## EuIn4 (space group C2/m)
GGA-PBEsol results
net magnetization: 1.40 μB/atom

## AlB2-type CrB2(11-20) slab (space group P6/mmm), thickness t = 7.4 Å
BLYP results
net magnetization: 0.12 μB/atom

## Hf2VTa6C6 (space group Immm)
MS-PBEl results
net magnetization: 0.00 μB/atom

## Ba2CoN2(001) slab (space group I4/mmm), thickness t = 12.7 Å
r²SCAN results
net magnetization: 0.59 μB/atom

## Mn3Co(110) slab (space group Fm-3m), thickness t = 6.0 Å
r²SCAN+rVV10 results
net magnetization: 3.34 μB/atom

## KUF6(11-20) slab (space group R-3), thickness t = 3.8 Å
LDA+U results
net magnetization: 0.12 μB/atom

## U2Ni2In (space group P4/mbm), (100) surface, 3.7 Å film
GGA-PBEsol results
net magnetization: 0.69 μB/atom

## LaNi3Zn2, (110) film, about 12 Å thick (on the ordered crystal's own axes), with Co for the outermost Ni
HSE12 results
net magnetization: 0.19 μB/atom

## HfFe2Ni3 (space group Imm2)
HSE12s results
remark: doubtful: the cell isn't fully relaxed
net magnetization: 1.41 μB/atom

## MoRh2Co (space group I4/mmm)
r²SCAN+rVV10 results
net magnetization: 0.49 μB/atom

## Fe2Ni5(110) slab (space group C2/c), thickness t = 8.0 Å
GGA-PBEsol results
net magnetization: 1.26 μB/atom

## Co3NiO8 (space group R-3m)
HSE results
net magnetization: 0.25 μB/atom

## Cs2CrF6, (110) film, about 13 Å thick
r²SCAN results
net magnetization: 0.22 μB/atom

## Cr(311) slab (space group Im-3m), thickness t = 3.8 Å
r²SCAN results
remark: doubtful
net magnetization: 0.53 μB/atom

## HoNi2Ge2 (space group I4/mmm), (100) surface, 4.0 Å film
PBEsol+SOC results
remark: not the ground state
net magnetization: 0.69 μB/atom

## BaRh2In, (10-10)-cut slab, about 12 Å thick, orientation given in the ordered crystal's axes, with cobalt in place of the outermost rhodium
r²SCAN results
net magnetization: 0.46 μB/atom

## TiTaO4(010) slab (space group P2/c), thickness t = 11.3 Å
GGA-PBEsol results
net magnetization: 0.17 μB/atom

## Fe6Co2PdPtNi2 (space group Cm)
GAM results
net magnetization: 1.88 μB/atom

## VSn2 (space group P6222)
r²SCAN results
net magnetization: 0.33 μB/atom

## VCu2, (101)-cut slab, thickness ≈ 10 Å, indexed as {331} in the underlying cubic cell, Au substituted for the outermost Cu
LDA results
net magnetization: 0.00 μB/atom

## L10 CoNi(110) slab, thickness t = 3.4 Å
GGA-PBEsol results
net magnetization: 1.32 μB/atom

## FeCoPt2(100) slab (space group I4/mmm), thickness t = 5.7 Å
r²SCAN results
net magnetization: 1.57 μB/atom

## PtNi2Cu3(010) slab (space group Cm), thickness t = 6.5 Å
r²SCAN results
net magnetization: 0.25 μB/atom

## VTaO4(001) slab (space group P21/c), thickness t = 10.0 Å
HSE results
net magnetization: 0.33 μB/atom